According to PBEsol, ZrNi2Zn [P63/mmc] has a volume of 14.0 Å³ per atom.

According to PBEsol, orthorhombic ScSn5 [Cmcm] has a volume of 25.3 Å³ per atom.